We ran DFT-r2SCAN on Pd2LaCaP2 [P6_3/mmc, No. 194] and found that its unscreened plasma energy of free electrons is 3.75 eV, its least unscreened plasma energy over polarisations is 0.60 eV, its lowest plasmon is 14.14 eV, its sunlight absorbed by an opaque piece is 55 %, its daylight through a 10 nm film is 44 % and its width of hyperbolic range is 0.39 eV.

We ran DFT-r2SCAN on Ni12Zr [I4/mmm, No. 139] and found that its magnetisation is 0.47 T and its spin polarisation at Fermi level is -70 %.